Calculated properties

We ran PBE0-D3(BJ)//ωB97X-D3(BJ) on the product complex of the gas-phase oxygen transfer CoCp(CO) + N2O → CoOCp(CO) + N2 (in the S = 1 spin state) (remark: not checked against measurements) and found that its relative enthalpy at 298 K (vs. separated reactants) is -95.7 kJ mol⁻¹.
We ran PBE0-D3(BJ)//ωB97X-D3(BJ) on the exit-channel complex of the gas-phase AlH(CH3)2 + SiH2Cl2 → AlH(CH3)Cl + SiH2ClCH3 ligand exchange (calculated as a singlet) (remark: not checked against measurements) and found that its relative enthalpy at 298 K (vs. separated reactants) is -125.5 kJ mol⁻¹.
We ran PW6B95-D3(BJ)//ωB97X-D3(BJ) on the gas-phase NbF5···SiH2Cl2 adduct formed prior to ligand exchange to NbClF4 and SiH2ClF (calculated as a singlet) (remark: not checked against measurements) and found that its relative enthalpy at 298 K (vs. separated reactants) is -24.5 kJ mol⁻¹.
We ran ωB97M-V//ωB97X-D3(BJ) on the reactant complex of the gas-phase abstraction Ir(EtCp)(chd) + H → Ir(cyclo[C(CH2CH2)CHCHCHCH])(chd) + H2 (doublet; chd: 1,3-cyclohexadiene) (remark: not checked against measurements) and found that its relative enthalpy at 298 K (vs. separated reactants) is 0.9 kJ mol⁻¹.
When the reactant-side complex (MoO2Br2 + Si(OSiH3)3 → MoO2Br + SiBr(OSiH3)3, gas phase) (doublet; second reactant: a molecular model of an E′ centre, which is a threefold Si with an unpaired electron; surface modeled: silica) is calculated with PW6B95-D3(BJ)//ωB97X-D3(BJ) (remark: not checked against measurements), the relative enthalpy at 298 K (vs. separated reactants) is -39.9 kJ mol⁻¹.
We ran PW6B95-D3(BJ)//ωB97X-D3(BJ) (ωB97X-V for some structures) on an intermediate species in the vapor-phase oxidative addition Ni(CO)3 + H2 → NiH2(CO)3 (in the singlet state, with the new bonds and those yet to be cleaved) (remark: not checked against measurements) and found that its relative enthalpy at 298 K (vs. separated reactants) is -11.3 kJ mol⁻¹.
When the exit-channel complex of the gas-phase NbF5 + Si2H6 → NbHF4 + SiH3SiH2F ligand exchange (calculated as a singlet) is calculated with r²SCAN-D4//ωB97X-D3(BJ) (remark: not checked against measurements), the relative enthalpy at 298 K (vs. separated reactants) is 26.9 kJ mol⁻¹.
We ran PW6B95-D3(BJ)//ωB97X-D3(BJ) on the reactant complex of the gas-phase reaction HfCp2Cl2 + Si(OH)(CH3)(OSiH3)2 → Hf(OSi(CH3)(OSiH3)2)CpCl2 + CpH (singlet; second reactant: a molecular model of a silanol beside a methyl; surface modeled: a low-k organosilicate) (remark: not checked against measurements) and found that its relative enthalpy at 298 K (vs. separated reactants) is -41.5 kJ mol⁻¹.
When an intermediate in the addition reaction MoO2I2 + HCHO → Mo(HCOO)(OH)I2 in the gas phase (singlet, whose only reacting bonds are the old H-C and the new C-O) is calculated with ωB97M-V//ωB97X-D3(BJ) (remark: not checked against measurements), the relative enthalpy at 298 K (vs. separated reactants) is 12.3 kJ mol⁻¹.
We ran r²SCAN-D4//ωB97X-D3(BJ) on the reactant complex of the gas-phase reaction MoF6 + Si(NH2)4 → Mo(NH2)F5 + SiF(NH2)3 (singlet; second reactant: a molecular model of an amino group; surface modeled: silicon nitride) (remark: not checked against measurements) and found that its relative enthalpy at 298 K (vs. separated reactants) is -61.4 kJ mol⁻¹.
We ran PW6B95-D3(BJ)//ωB97X-D3(BJ) on a gas-phase ligand-exchange intermediate (reactants TiF4 + Al(CH3)3, products Ti(CH3)F3 + Al(CH3)2F) (in the singlet state, with the new bonds and those yet to be cleaved) (remark: not checked against measurements) and found that its relative enthalpy at 298 K (vs. separated reactants) is -64.2 kJ mol⁻¹.
We ran PBE0-D3(BJ)//ωB97X-D3(BJ) on the reactant complex of the gas-phase reaction CoCp(CO) + SiF(OH)(OSiH3)2 → CoH(OSiF(OSiH3)2)Cp(CO) (triplet; second reactant: a molecular model of a silanol beside a fluoride; surface modeled: silica) (remark: not checked against measurements) and found that its relative enthalpy at 298 K (vs. separated reactants) is -40.4 kJ mol⁻¹.